DFT results

Within hybrid DFT (HSE06), Cd2Hg2Mg5ZnSe10 (space group Pm) is found to have a theoretical energy gap of 1.46 eV. the CaLa5 (110) surface (space group P4/mmm) (10.3 Å thick layer) was studied in DFT (PBEsol), where its surface energy γ equals 0.81 J m-2. Ag substituting for Mg in Mg4LaY (space group F-43m) (1 in 32) was studied in r2SCAN+SOC (remark: doubtful: it includes the strain energy of another functional's geometry), where its substitution energy E_sub equals -0.28 eV. Ca3MgC6 (space group Pm) was studied in hybrid DFT (HSE06), where its modulus of rigidity (Hill average) equals 18.49 GPa, its E_Hill equals 50.88 GPa, its Voigt-Reuss-Hill Poisson ratio ν_VRH equals 0.376, its longitudinal acoustic velocity (polycrystalline average) equals 6.401 km s⁻¹, its shear sound speed (polycrystalline) equals 2.854 km s⁻¹ and its θ_D from the mean sound velocity equals 381.7 K. LiNbO3-type MgTiO3 was studied in DFT (PBEsol), where its median of the optical transition energies equals 6.598 eV and its hole conductivity effective mass (directional harmonic mean) equals 1.851 m₀. V8W (space group I4/mmm) was studied in DFT (PBEsol), where its lowest ω_opt(Γ) (< 0 if imaginary) equals 130.2 cm^-1. Within r2SCAN+SOC, the Pt5Ag4 (110) surface (space group I4/mmm) (12.0 Å thick layer) is found to have a surface energy γ of 1.43 J m-2. The (110) surface of Rh5CoAl4 (space group P4/mmm) (8.3 Å film) was studied in N12, where its magnetic moment per atom equals 0.27 μ_B/atom. the LaScC (010) surface (space group Pmmn) (18.3 Å thick layer) was studied in DFT (r2SCAN), where its ⟨d_NN⟩ equals 2.363 Å, its distance between the top and bottom atomic planes of the slab equals 16.40 Å and its min. internuclear distance equals 2.183 Å. NiV2O6 (space group Amm2) was studied in LDA+U, where its highest spin moment of any atom equals 1.725 μ_B. Ru5Rh3Pt2 (space group P3m1) was studied in DFT (r2SCAN), where its a-axis lattice constant equals 2.718 Å and its cell parameter along the c axis equals 21.82 Å. Within HSEsol, a Sr dopant on a Ba site in BaNi3 (space group P63/mmc) (1 of 8 replaced) is found to have a near-Fermi-level density of states (DOS, window half-width ≈ 0.4 eV) of 0.527 states/eV per atom.